Calculated properties

Q: What does MACE-MPA-0 (machine-learned potential) give for GaInMo2O8 in C2?
A: The V/N is 11.9 Å³ per atom.

Q: What does r2SCAN meta-GGA give for the point defect Ni_{Pt} in PtScRa2O6 in Fm-3m (1 out of 4) (remark: doubtful: the cells may be in different spin or electronic states, so their differences needn't come from the stated change)?
A: The substitution energy is 0.73 eV.

Task: estimate the DFT (PBEsol) result for PdRhHf4 in Cmmm.
Answer: lowest zone-center optical phonon frequency (negative if imaginary) 80.92 1/cm

Q: What does HSE06 hybrid DFT give for Cs2CdNiF6 in Fm-3m (remark: not the ground state)?
A: The magnetization M is 0.20 μB/atom.

Q: What does DFT-LDA give for a neutral Al-on-Ca antisite (4-fold site) in Ca4ZnAl in P4/mmm (24-atom cell)?
A: The density of states N(E) averaged over approximately E_F ± 0.4 eV is 0.754 states/eV per atom.

Task: estimate the vdW-DF result for Ni2TiSi6 in P-3m1 (remark: doubtful: it includes the strain energy of another functional's geometry).
Answer: formation enthalpy -0.10 eV atom⁻¹

Task: estimate the r2SCAN+rVV10 result for Co5Ge3 in P6_3/mcm (remark: doubtful: it includes the strain energy of another functional's geometry).
Answer: formation enthalpy 0.01 eV atom⁻¹

Q: What does r2SCAN+D3(BJ) give for a sheet of AuBi2F12 in P-1 (2 layers) (remark: doubtful: the cells may differ in a second way, such as a distortion that only some of them made, so their differences needn't come from the stated change)?
A: The WF is 9.37 eV.

Q: What does HSE06 hybrid DFT give for a (101)-oriented surface of PbYb in P4/mmm (8.3 Å slab) (remark: doubtful: it includes the strain energy of another functional's geometry)?
A: The surface energy is 0.52 J/m².

Q: What does HSE06 hybrid DFT give for the point defect Ga_{Hg} in HgCdMg2Se4 in P1 (1 out of 4)?
A: The calculated largest E_g near the Fermi energy is 1.827 eV and the calculated E_gap (HOMO-LUMO) is 0.000 eV.

Task: estimate the DFT (PBEsol) result for the point defect V_{Ir}⁰ in In4Ir4Ba3 in I-42m (33-atom supercell, elemental reference states).
Answer: E_f 0.87 eV

Q: What does r2SCAN+rVV10 give for the (110) surface of Sc2IrAl in P4/mmm (4.7 Å film)?
A: The density of states N(E) averaged over approximately E_F ± 0.2 eV is 0.844 states/eV per atom.

Q: What does PBEsol+DMFT give for AlCr4W in F-43m?
A: The maximum PM-phase persistent d-shell moment is 0.164 Bohr magnetons and the max. d-shell μ_inst is 1.920 Bohr magnetons.

Task: estimate the PET-OMat-S (machine-learned potential) result for Hg2BeTe3 in P3m1.
Answer: c44 15.66 GPa and ν (Hill average) 0.322

Task: estimate the DFT-LDA result for a (10-10)-oriented surface of CoNb in P6_3/mmc (12.9 Å slab) (remark: doubtful: it includes the strain energy of another functional's geometry).
Answer: surface energy 3.01 J/m²

Q: What does MACE-MPA-0+D3(BJ) (machine-learned potential) give for HgCdCs4Te4 in I222?
A: The bulk elastic modulus is 17 GPa.

Q: What does DFT (PBEsol) give for the point defect C_{i}⁰ in Al5Co2Ti in I4/mmm (32-atom supercell, elemental reference states)?
A: The E_f is 0.14 eV.

Q: What does DFT (PBEsol) give for a neutral Ca vacancy in CaPdIn5 in P4/mmm (28-atom cell, from the pure elements) (remark: doubtful)?
A: The E_f is 2.06 eV.

Q: What does PBEsol+SOC give for monoclinic Pt3Si?
A: The density of states N(E) averaged over approximately E_F ± 0.4 eV is 0.320 states/eV per atom.

Task: estimate the DFT (PBEsol) result for the point defect Mn_{Ga}⁰ in GaMnMoN in P-3m1 (32-atom supercell, elemental reference states).
Answer: E_f 0.90 eV

Task: estimate the HSE06 hybrid DFT result for the point defect V_{Si}⁰ (site 1 of 4) in Y3CaSi8 in P-4m2 (24-atom supercell, elemental reference states) (remark: doubtful: it includes the strain energy of another functional's geometry).
Answer: E_f -0.65 eV

Q: What does HSE06 hybrid DFT give for a (110)-oriented surface of La5CS4 in I4/m (6.4 Å slab)?
A: The density of states N(E) averaged over approximately E_F ± 0.2 eV is 0.411 states/eV per atom.

Task: estimate the DFT-LDA result for the point defect Sb_{Ni}⁰ in NiLaSb2 in P4/nmm (32-atom supercell, elemental reference states) (remark: doubtful: it includes the strain energy of another functional's geometry).
Answer: E_f 1.78 eV

Q: What does DFT (PBEsol) give for Pt3Mg4 in R-3m?
A: The density of states N(E) averaged over approximately E_F ± 0.4 eV is 0.320 states/eV per atom.